compound	system	method	remark	result
SiO2 (amorphous, 4.1 surface F per nm²)	reaction F* + Hf(MeCp)2Me(OMe) → Me* + Hf(MeCp)2F(OMe) (Hf(MeCp)2Me(OMe) = methoxo(methyl)bis(methylcyclopentadienyl)hafnium), 1.45 nm² cell	rev-vdW-DF2//r2SCAN+rVV10	r2SCAN+rVV10 missed its lab check on barriers; a lower path may exist; one patch of a glass that a learned potential made; the adsorbed molecule has a nearly broken bond; the slab has a lower form	reaction barrier from the adsorbed state 1.12 eV
bare W(110)	reaction HfCp2Cl2 → Hf(C5H5)2Cl* + Cl* (HfCp2Cl2 = dichlorobis(cyclopentadienyl)hafnium) at a full inhibitor layer of butanethiol (bound by BuSH → C4H9S* + ½ H2; 6.1 per nm²), less one molecule per cell,, 1.48 nm² cell, gas at 10 Pa	transition-state theory on optB88-vdW//r2SCAN+rVV10	not checked against measurements; a product has no bond to the surface, and might desorb; from a constrained structure, not a true saddle; its electronic state is in doubt; the product can fall back, so it assumes a further step that takes 1 s; the reference layer relaxed to a lower form; with estimated vibrations	log10(r_net / s⁻¹) per site at 150 °C, competing reactions neglected -19.9; log10(r_net / s⁻¹) per site at 250 °C, competing reactions neglected -19.0; log10(r_net / s⁻¹) per site at 350 °C, competing reactions neglected -18.3
bare Cu(111) slab	reaction C4H3S* + H2 → thiophene + H* at a full inhibitor layer of thiophene (bound by thiophene → C4H3S* + ½ H2; 4.7 per nm²), 1.48 nm² cell	r2SCAN+rVV10	this method missed its lab check on layers' densities and losses	reaction barrier from the adsorbed state 1.03 eV; TS energy relative to separated reactants 0.98 eV; ΔE, separated reactants → adsorbed products -0.71 eV; overall energy change of reaction from isolated reactants to isolated products 0.00 eV; ΔE, separated reactants → separated products, annealed surface -0.16 eV; product desorption energy 0.71 eV
bare TiN(100)	reaction [C8H17S]* + Ru(tmm)(CO)3 → [C8H17S]Ru(tmm)(CO)2* + CO (Ru(tmm)(CO)3 = tricarbonyl(trimethylenemethane)ruthenium) at a full inhibitor layer of 1-octanethiol (bound by OctSH → C8H17S* + ½ H2; 5.6 per nm²), less one molecule per cell,, 1.78 nm² cell	optB88-vdW//r2SCAN+rVV10	not checked against measurements; from a constrained structure, not a true saddle; its electronic state is in doubt; the reference layer relaxed to a lower form	reaction barrier from the adsorbed state 3.43 eV
a-HfO2 with an OH site density of 6.7 sites/nm²	reaction HfCl4 → HfCl3* + Cl* at a full inhibitor layer of 1,2,4-triazole (bound by triazole + OH* → C2H2N3* + H2O; 4.2 per nm²), less one molecule per cell,, 1.19 nm² cell	optB88-vdW//r2SCAN+rVV10	not checked against measurements; one patch of a glass that a learned potential made	ΔE, separated reactants → adsorbed products -1.49 eV
bare Ru(0001) slab	reaction Ru(tmm)(CO)3 → C7H5O3Ru* + H* (by C-H scission; Ru(tmm)(CO)3 = tricarbonyl(trimethylenemethane)ruthenium) at a full inhibitor layer of CF3C2H4SH (bound by CF3C2H4SH → C3H4SF3* + ½ H2; 5.7 per nm²), less one molecule per cell,, 1.57 nm² cell	r2SCAN+rVV10	the inhibitors move aside, over an unknown barrier; the reference layer relaxed to a lower form	QTAIM charge of the reacting Ru atom at the transition state 0.16 e; QTAIM charge of the reacting C atom at the transition state -0.28 e; QTAIM charge of the reacting H atom at the transition state -0.06 e
bare Mo(110) slab	reaction Mo(CO)6 → Mo(CO)5* + CO* at a full inhibitor layer of trimethylamine (bound by NMe3 → C3H8N* + ½ H2; 3.3 per nm²), 1.54 nm² cell, gas at 10 Pa	transition-state theory on rev-vdW-DF2//r2SCAN+rVV10	not checked against measurements; from a constrained structure, not a true saddle; the rate leaves out the wait in a deeper state, so may be far too fast; the top may be a constrained point on the way into the layer; the top may be too high; with estimated vibrations	log10(r_net / s⁻¹) per site at 150 °C, competing reactions neglected -1.6; log10(r_net / s⁻¹) per site at 250 °C, competing reactions neglected -1.9; log10(r_net / s⁻¹) per site at 350 °C, competing reactions neglected -2.1
a-Al2O3 with an OH site density of 7.2 sites/nm²	reaction O-H* + ZnEt2 → O-ZnEt* + C2H6 (ZnEt2 = diethylzinc) at a full inhibitor layer of (dimethylamino)trimethylsilane (bound by SiMe3(NMe2) + H* → SiC3H9* + C2H7N; 2.7 per nm²), less one molecule per cell,, 1.11 nm² cell, gas at 10 Pa	transition-state theory on r2SCAN+rVV10	not checked against measurements; one patch of a glass that a learned potential made; the slab has a lower form; with estimated vibrations	log10(r_net / s⁻¹) per site at 150 °C, competing reactions neglected 4.4; log10(r_net / s⁻¹) per site at 250 °C, competing reactions neglected 4.3; log10(r_net / s⁻¹) per site at 350 °C, competing reactions neglected 4.2